Calculated properties

Compound  Space group  Functional  Curie–Weiss θ [K]
strontium calcium iridium oxide Sr2CaIrO6  I4/m, #87  r2SCAN meta-GGA  -276